At the r2SCAN level, P substituting for Ni at the coincidence interface of NiAl(110) with O-terminated α-quartz SiO2(0001) (most stable site, one solute atom per 1.74 nm², matched at 15:8 surface cells, rotated by 30°, SiO2 strained by 2.9% and 0.8%) (remark: an idealized interface, with no sites tried inside the SiO2; the partner has distorted) shows a shortest P-Ni distance from the solute of 2.29 Å, a shortest P-Al distance from the solute of 2.69 Å, a Bader charge of the P solute of -0.78 e and a Voronoi volume of the P solute of 15.0 Å³.